Q: What does DFT (LDA) give for a VWAsP(010) slab (space group Pmn21, #31) (5.7 Å thick)?
A: The theoretical bandgap is 0.00 eV.